Computed values

formation of cyclo[CH₂CH₂CH₂CH₂CH]* and H* from cyclo[CH₂CH₂CH₂CH₂CH₂]* on the Rh(100) facet was studied in r²SCAN+rVV10//rev-vdW-DF2 (remark: the same calculation in rev-vdW-DF2 missed its lab check), where its E_a from the adsorbed reactant equals 0.41 eV and its saddle-point energy with respect to the gaseous reactant equals -0.43 eV. Within RPBE//rev-vdW-DF2, dissociation of adsorbed Zr(C₂H₅)I₃ into Zr(C₂H₄)I₃* and H* on Al-terminated ZrAl₃(110) (D0₂₃ structure) (remark: the barrier may be too low, as DFT didn't follow the whole path) is found to have an E_a from the adsorbed reactant of 0.62 eV. the reaction chd* → cyclo[CH2CHCHCHCHCH]* + H* on Ir(111) precovered with 1.9 hfac per nm² (1.61 nm² cell, chd: 1,3-cyclohexadiene, hfac: hexafluoroacetylacetonate) was studied in optB88-vdW//rev-vdW-DF2 (remark: the same calculation in rev-vdW-DF2 missed its lab check on clean surfaces' barriers), where its E_a from the adsorbed reactant equals 0.54 eV. SiCl₄* dissociating to SiCl₃* and Cl* on δ-Ni₂Si(100) (b < a < c), Ni-terminated and precovered with 22.9 Ni/nm² (slab area 1.05 × 10⁻¹⁴ cm² per cell) was studied in r²SCAN+rVV10//rev-vdW-DF2 (remark: the same calculation in rev-vdW-DF2 missed its lab check on clean surfaces' barriers; may include the slab's own magnetism; the saddle is mainly another motion than the bond's breaking; further bonds break past the saddle), where its E_a from the adsorbed reactant equals 0.14 eV and its saddle-point energy with respect to the gaseous reactant equals -0.95 eV.